First-principles data

Calculations on Ta$_{3}$NbC$_{4}$ (Cmmm) (-3% uniaxial strain along [001]) with PBE yield an electronic density of states near the Fermi level (within about 0.2 eV) of 0.333 states/eV per atom and a σ (uniaxial, tension positive) of -16.30 GPa.
With PW91+SOC, we obtain for Na$_{2}$Mg$_{2}$CTe (Pmm2) (remark: doubtful) an electronic density of states near the Fermi level (within about 0.2 eV) of 0.050 states/eV per atom.
With WC, we obtain for Mg$_{6}$AuCu (P4/mmm) an electronic density of states near the Fermi level (within about 0.2 eV) of 0.344 states/eV per atom.
With PBE, we obtain for In$_{2}$GaAlSe$_{6}$ (R3) (-0.5% uniaxial strain along [11-20]) (remark: doubtful: the k-mesh, or the interpolation on it, may be too coarse) an electronic density of states near the Fermi level (within about 0.2 eV) of 0.018 states/eV per atom.